compound & space group & functional & volume [Å³/atom] \\
\hline
LiMgPt2Ru3IrO16 & Imm2 & DFT-r2SCAN & 10.5 \\
Bi4TiS8 & F-43m & DFT-r2SCAN & 28.1 \\
HfRb2O3 & Cmcm, #63 & DFT-r2SCAN & 19.3 \\
ZnThSi2 & P-3m1, #164 & DFT-r2SCAN & 20.4 \\
Sm2MgSi2 & P4/mbm & DFT-r2SCAN & 23.0 \\
TcSn2La12SrO24 & R-3, #148 & HSEsol & 16.8 \\
Ru2Tl2O7 pyrochlore & - & DFT-PBEsol & 12.1 \\
MgGa2SiB4O12 & R-3, #148 & DFT-r2SCAN & 8.5 \\
In3Sc7S12 & P-1, #2 & r2SCAN+rVV10 & 22.0 \\
ScTa3N6 & C2/m & DFT-r2SCAN & 13.5 \\
NaC2H & Pbcm, #57 & r2SCAN+rVV10 & 11.8 \\
Zr4YO9 & P1, #1 & r2SCAN+rVV10 & 12.2 \\